First-principles data

| Compound | Space group | Method | Result |
|---|---|---|---|
| cubic Zn₃NF₃ | Pm3̄m | r2SCAN meta-GGA | shortest Zn–F distance 2.12 Å; shortest Zn–N distance 2.12 Å |
| orthorhombic La₃Cu₄Ge₄ (lanthanum copper germanide) | Immm | r2SCAN meta-GGA | distance between nearest copper atoms 2.46 Å; distance between nearest germanium atoms 2.50 Å; shortest Cu–Ge distance 2.53 Å; shortest La–Ge distance 3.08 Å |
| rhombohedral NaLiHg₂Cl₆ (sodium lithium mercury chloride) | R3̄ | r2SCAN+rVV10 | shortest Hg–Cl distance 2.45 Å; shortest Li–Cl distance 2.53 Å; shortest Na–Cl distance 2.71 Å |
| tetragonal Ir-Nb-Ga compound Ir₂NbGa | P4/mmm | r2SCAN meta-GGA | shortest Ir–Ga distance 2.61 Å; shortest Ir–Nb distance 2.80 Å |
| hexagonal Ca-La-Cu compound CaLa₂Cu₆ | P6/mmm | r2SCAN meta-GGA | distance between nearest copper atoms 2.44 Å; shortest Ca–Cu distance 3.12 Å; shortest La–Cu distance 3.14 Å |
| monoclinic Mg-Pd-Ga compound Mg₂PdGa₂ | C2/m | r2SCAN meta-GGA | shortest Pd–Ga distance 2.47 Å; distance between nearest gallium atoms 2.51 Å; shortest Mg–Ga distance 2.75 Å; shortest Mg–Pd distance 2.82 Å |
| orthorhombic NaIO₃ | Pnma | r2SCAN meta-GGA | shortest I–O distance 1.81 Å; shortest Na–O distance 2.37 Å |
| hexagonal Ti₁₀Si₃As₃ | P6̄2m | r2SCAN meta-GGA | distance between nearest titanium atoms 2.53 Å; shortest Ti–Si distance 2.54 Å; shortest Ti–As distance 2.56 Å |
| Ba5LaPd4 | C2/m | r2SCAN meta-GGA | shortest La–Pd distance 3.04 Å; shortest Ba–Pd distance 3.09 Å |
| orthorhombic Rb₂MnFeCl₆ (rubidium manganese iron chloride) | Immm | r2SCAN+U+rVV10 | shortest Fe–Cl distance 2.46 Å; shortest Mn–Cl distance 2.50 Å; shortest Rb–Cl distance 3.51 Å |
| RbNpTiO5 | C2/c | r2SCAN meta-GGA | shortest Ti–O distance 1.80 Å; shortest Np–O distance 2.08 Å; shortest Rb–O distance 2.75 Å |
| triclinic C₂₂H₂₀CoN₆O₁₀ | P1̄ | r2SCAN+rVV10 | shortest Co–N distance 2.08 Å |
| tetragonal Cr-Cu-Al compound CrCuAl₂ | P4/mmm | r2SCAN meta-GGA | shortest Cu–Al distance 2.57 Å; shortest Cr–Al distance 2.67 Å |
| orthorhombic Sc-Co-Ga compound ScCo₆Ga₆ | Immm | r2SCAN meta-GGA | distance between nearest cobalt atoms 2.45 Å; shortest Co–Ga distance 2.49 Å; shortest Sc–Ga distance 2.84 Å |
| tetragonal La₂IrCuC (lanthanum iridium copper carbide) | P4/mmm | r2SCAN meta-GGA | shortest Ir–C distance 1.92 Å; shortest La–C distance 2.67 Å; shortest La–Cu distance 3.29 Å |
| orthorhombic Ba-Pt-Sn compound Ba₂PtSn₃ | Pmm2 | r2SCAN meta-GGA | shortest Pt–Sn distance 2.62 Å; distance between nearest tin atoms 2.87 Å; shortest Ba–Sn distance 3.59 Å; shortest Ba–Pt distance 3.61 Å |